Simulation summary

SevenNet-l3i5 (machine-learned potential) predicts that Li2TaNbO6 (R-3, No. 148) (+0.75% uniaxial strain along [1-100]) has a total energy per atom referenced to zero strain of 0.373 meV atom⁻¹ and a σ (uniaxial, tension positive) of 1.440 GPa.

PBE+U predicts that K2AgMnF6 (Fm-3m, No. 225) has a largest atomic spin magnetic moment of 4.250 Bohr magnetons.

AM05 predicts that beta1-trinickel silicide has a mean carrier speed at the Fermi energy of 1.655 10⁵ m/s.

PBE+D3(BJ) gives HfMoSe4 (P-3m1, No. 164) a mean atomic volume of 21.9 Å3/atom.